| Formula | Space group | System | Functional | Result |
|---|---|---|---|---|
| C2 O1 S1 Zr4 | No. 166 | - | r²SCAN | density 6.428 g/cm3; average nearest-neighbor distance ⟨dNN⟩ 2.361 Å; lattice parameter a 3.366 Å; lattice constant c 34.51 Å; mean bond length between the S site and its 6 nearest neighbours 2.694 Å |
| Mg2MoInO6 | R3 | +2% biaxial strain in the (0001) plane, other dimensions held | HSE06 | calculated energy gap 0.00 eV |
| Al4 La1 Nb2 | No. 139 | - | PBEsol+SOC | mean density of states in a window of roughly ±0.2 eV centred on EF 0.798 states/eV per atom |
| Ti3Co7 | C2/m | at 5 GPa | r2SCAN-L | mean density of states in a window of roughly ±0.2 eV centred on EF 0.967 states/eV per atom |
| Co2FePd | P4/nmm | - | PET-OMat-S (machine-learned potential) | polycrystalline shear modulus in the Voigt-Reuss-Hill approximation 65.42 GPa; Hill Young's modulus EH 174.1 GPa; elastic modulus C11 225.1 GPa; elastic modulus C12 131.7 GPa; elastic modulus C13 154.9 GPa; elastic modulus C33 208.7 GPa |
| Cu3 Fe6 Ir2 Pd1 | No. 123 | - | GGA-PBEsol | mean density of states in a window of roughly ±0.4 eV centred on EF 0.977 states/eV per atom; spin polarization P close to the Fermi level -21.99 %; maximum local spin moment 2.748 Bohr magnetons |
| Ga2 Ir1 O6 | No. 58 | +2% uniaxial strain along [100] | MACE-MPA-0 (machine-learned potential) | E_strain 0.534 meV/atom; uniaxial tensile stress (negative in compression) 0.776 GPa |
| Al1 Ga2 In3 P6 | No. 6 | at 6 GPa | WC | calculated minimum direct band gap 1.213 eV |